Simulation summary

[HSE06+D3] HgZn2Te3 [Imm2]: E_f = -0.4 eV atom⁻¹
[r2SCAN] La4ZrN4 [P-3m1], no spin: E_f = -1.4 eV atom⁻¹
[r2SCAN] Ho8PdCu8Pb7 [Fmm2]: E_f = -0.5 eV atom⁻¹
[r2SCAN] Ba16YAg8Sc7O32 [I4/mmm, No. 139]: E_f = -2.7 eV atom⁻¹
[r2SCAN] ordered Mg0.5Zn0.5Se [Pmn21, No. 31]: E_f = -1.1 eV atom⁻¹
[r²SCANh] LiLa8Ag7O16 [P-1]: E_f = -2.5 eV atom⁻¹
[r²SCAN+rVV10] AgIn3As2Te2 [C2, No. 5]: E_f = -0.3 eV atom⁻¹
[r²SCAN+rVV10] LaSb3Se6 [P21/m, No. 11]: E_f = -0.8 eV atom⁻¹